Computed values

Task: estimate the r2SCAN result for the (0001) surface of Sc2O3 (P-3m1) (11.1 Å film).
Answer: calculated lowest direct bandgap 4.540 eV
Experimentally, bulk Sc2O3 (Ia-3) has a band gap of 5.9 eV (single crystal).

Q: What does r2SCAN+D4 give for CaN2 (I4/mmm)?
A: The near-Fermi-level density of states (DOS, window half-width ≈ 0.2 eV) is 0.426 states/eV per atom and the mean carrier speed at the Fermi energy is 5.679 10⁵ m/s.

Task: estimate the HSEsol result for a 2D sheet of Pb2SO.
Answer: calculated band gap 2.08 eV

Task: estimate the PBEsol result for a film with its surfaces parallel to the (10-10) planes of NiTe2 (approximately 10 Å thick, with Cl on the outermost Te sites).
Answer: calculated band gap 0.00 eV

Q: What does PBE give for the PtZrSi (1 1 0) surface (F-43m) (film 6.4 angstroms in thickness) (remark: doubtful: it includes the strain energy of another functional's geometry)?
A: The γ_surf is 1.97 J/m2.

Task: estimate the PET-MAD-S 1.6 (machine-learned potential) result for AgNaCs2F6 (I4/mmm).
Answer: E_f -2.35 eV/atom

Task: estimate the LDA result for a neutral Si vacancy (site 4 of 5) in SiGe (Cm) (30-atom cell, Ge-rich) (remark: doubtful: it includes the strain energy of another functional's geometry).
Answer: formation energy 3.17 eV

Q: What does SevenNet-l3i5 (machine-learned potential) give for a neutral Sn vacancy in TaSnSe4 (P-3m1) (24-atom cell, from the pure elements) (remark: doubtful: it includes the strain energy of another functional's geometry)?
A: The formation energy is 2.90 eV.

Q: What does WC give for HfTiO4 (I-4m2)?
A: The cell volume per atom is 12.6 Å^3/atom.

Task: estimate the PBEsol result for ordered AgCl0.6I0.4 (Immm).
Answer: lattice parameter a 4.045 Å, b-axis length 5.718 Å, unit-cell parameter c 19.77 Å, ρ 6.533 g/cm³, average nearest-neighbor distance ⟨d_NN⟩ 2.755 Å and mean nearest-neighbour (NN) distance of iodine for a coordination number of 6 2.937 Å

Q: What does HSE06 give for Sn5C4Ge (I-4)?
A: The calculated band gap is 0.79 eV.

Q: What does PBE give for the In3P2As (1 0 0) surface (I-4m2) (film 6.4 angstroms in thickness)?
A: The ionization energy is 5.07 eV.

Q: What does rev-vdW-DF2 give for a sheet of Cr2Se2Te (R3m) (3 layers)?
A: The average nearest-neighbor distance ⟨d_NN⟩ is 2.583 Å, the vertical distance between the top and bottom atoms is 24.27 Å and the mean interlayer d-spacing is 9.093 Å.

Q: What does PBE give for ordered In0.4Al0.6 (P-1)?
A: The cell volume per atom is 21.5 Å^3/atom.

Q: What does RPBE give for the CuBiSeO (1 0 0) surface (P4/nmm) (film 5.9 angstroms in thickness)?
A: The work function Φ is 3.83 eV.

Q: What does PBEsol give for the InSb (0 0 1) surface (Pa-3) (film 4.0 angstroms in thickness)?
A: The γ_surf is 0.31 J/m2.

Q: What does PBEsol give for the BAlNP (11-20) surface (R3m) (film 4.7 angstroms in thickness)?
A: The electron affinity χ is 4.74 eV.

Task: estimate the PBEsol result for the ordered InAs0.6Sb0.4 (11-20) surface (R3m) (film 6.6 angstroms in thickness).
Answer: electron affinity χ 4.51 eV

Q: What does WC give for the wurtzite ZnSe (10-10) surface (film 6.9 angstroms in thickness)?
A: The calculated band gap is 1.89 eV.
When bulk ZnSe (wurtzite, P63mc) is measured, the band gap is 2.8 eV (0 K, direct).

Q: What does HSE06@PBE give for a film with its surfaces parallel to the (100) planes of SiO2 (approximately 10 Å thick, with S on the outermost O sites)?
A: The electron affinity χ is 3.34 eV.

Task: estimate the PBEsol result for a neutral silicon vacancy (V(Si)) (next to 3 Ge, 3 Nb, 2 Si and 2 W) in WNbGeSi3 (Amm2) (36-site supercell).
Answer: avg. 1NN radial relaxation around the defect (+ outward, − inward) -0.002 Å and displacement d_max of the most displaced host atom 0.097 Å

Task: estimate the revPBE result for the IrRu (11-20) surface (R-3m) (film 5.4 angstroms in thickness).
Answer: calculated band gap 0.00 eV

Task: estimate the PBEsol result for SnZrBa2O6 (Fm-3m).
Answer: cell volume per atom 14.4 Å^3/atom

Q: What does PBEsol give for NiRhAs (P4/nmm)?
A: The E_f is -0.44 eV/atom.